N at the Σ13 (320)[001] symmetric tilt grain boundary in fcc Cu, substituting on the most compressed Cu site, one solute atom per 0.69 nm²
functional: r²SCAN
remark: this method missed its lab check
solute segregation energy, referenced to an interstitial site in bulk Cu (negative values favour segregation): -0.32 eV